DFT results

K2NaNbSe4 [I-42m], (100) surface, 15.9 Å film by HISS (remark: doubtful: the cells may differ in a second way, such as a distortion that only some of them made, so their differences needn't come from the stated change) -> ionization energy 6.50 eV